Calculated properties

We ran GGA-PBE on face-centered cubic Zr (001) (slab thickness = 4.5 Å) and found that its DOS within ~0.2 eV of EF is 1.471 states/eV per atom.